{"formula": "Y2FePtC (yttrium iron platinum carbide)", "sg": "P4/mmm", "xc": "r2SCAN", "interband ε2 (0.5 eV)": 43, "interband ε2 (0.75 eV)": 22, "interband ε2 (1 eV)": 21, "interband ε2 (1.25 eV)": 17, "interband ε2 (1.5 eV)": 17, "interband ε2 (2 eV)": 16}
{"formula": "Hf3Rh2Cu", "sg": "P4/mmm", "xc": "r2SCAN", "interband ε2 (0.5 eV)": 102, "interband ε2 (0.75 eV)": 50, "interband ε2 (1 eV)": 35, "interband ε2 (1.25 eV)": 31, "interband ε2 (1.5 eV)": 22, "interband ε2 (2 eV)": 11}
{"formula": "Ca4Rh3H12 (calcium rhodium hydride)", "sg": "Im-3m", "xc": "r2SCAN", "interband ε2 (3 eV)": 0.71, "interband ε2 (5 eV)": 4.3}
{"formula": "Ta5Cu intermetallic", "sg": "Cmmm", "xc": "r2SCAN", "interband ε2 (3 eV)": 16, "interband ε2 (5 eV)": 14}
{"formula": "GdMgZn2", "sg": "Fm-3m", "xc": "r2SCAN", "interband ε2 (3 eV)": 13, "interband ε2 (5 eV)": 5.5}
{"formula": "La2ZnGe3 (lanthanum zinc germanide)", "sg": "Pmm2", "xc": "r2SCAN", "interband ε2 (0.5 eV)": 59, "interband ε2 (0.75 eV)": 41, "interband ε2 (1 eV)": 42, "interband ε2 (1.25 eV)": 26, "interband ε2 (1.5 eV)": 20, "interband ε2 (2 eV)": 17}
{"formula": "SrMg6Ni6 intermetallic", "sg": "Immm", "xc": "r2SCAN", "interband ε2 (0.5 eV)": 77, "interband ε2 (0.75 eV)": 43, "interband ε2 (1 eV)": 30, "interband ε2 (1.25 eV)": 26, "interband ε2 (1.5 eV)": 24, "interband ε2 (2 eV)": 14}
{"formula": "Hf3PtAl3Si2 (hafnium platinum aluminum silicide)", "sg": "P-62m", "xc": "r2SCAN", "interband ε2 (3 eV)": 17, "interband ε2 (5 eV)": 11}
{"formula": "Ca3Cu4Sn4 intermetallic", "sg": "Immm", "xc": "r2SCAN", "interband ε2 (0.5 eV)": 47, "interband ε2 (0.75 eV)": 40, "interband ε2 (1 eV)": 25, "interband ε2 (1.25 eV)": 14, "interband ε2 (1.5 eV)": 13, "interband ε2 (2 eV)": 14}
{"formula": "SrZnGa2Al intermetallic", "sg": "I-4m2", "xc": "r2SCAN", "interband ε2 (0.5 eV)": 19, "interband ε2 (0.75 eV)": 20, "interband ε2 (1 eV)": 17, "interband ε2 (1.25 eV)": 17, "interband ε2 (1.5 eV)": 20, "interband ε2 (2 eV)": 23}
{"formula": "Sc6CuSe2 (scandium copper selenide)", "sg": "P-62m", "xc": "r2SCAN", "interband ε2 (3 eV)": 9.8, "interband ε2 (5 eV)": 7.1}
{"formula": "Sc4ZrCo intermetallic", "sg": "P4/mmm", "xc": "r2SCAN", "interband ε2 (3 eV)": 11, "interband ε2 (5 eV)": 5.8}
{"formula": "BaAg6In6 intermetallic", "sg": "Immm", "xc": "r2SCAN", "interband ε2 (0.5 eV)": 88, "interband ε2 (0.75 eV)": 69, "interband ε2 (1 eV)": 61, "interband ε2 (1.25 eV)": 48, "interband ε2 (1.5 eV)": 37, "interband ε2 (2 eV)": 22}
{"formula": "Y2IrPdGa4", "sg": "Amm2", "xc": "r2SCAN", "interband ε2 (3 eV)": 13, "interband ε2 (5 eV)": 10}
{"formula": "CaY2Al9 intermetallic", "sg": "R-3m", "xc": "r2SCAN", "interband ε2 (3 eV)": 19, "interband ε2 (5 eV)": 4.7}
{"formula": "Au1 Ir1 Ni1 Zn3 Zr3", "sg": "P-6", "xc": "r2SCAN", "interband ε2 (0.5 eV)": 119, "interband ε2 (0.75 eV)": 38, "interband ε2 (1 eV)": 22, "interband ε2 (1.25 eV)": 21, "interband ε2 (1.5 eV)": 22, "interband ε2 (2 eV)": 26}